## Dy₆Mn₂₃ [Fm3̄m, no. 225]
DFT-r2SCAN results
rigidity modulus: 60 GPa
Young's modulus: 139 GPa

## K₃Cu₃Nb₂Se₈ [C2/c, no. 15]
DFT-HSE06 results
theoretical minimum direct band gap: 2.55 eV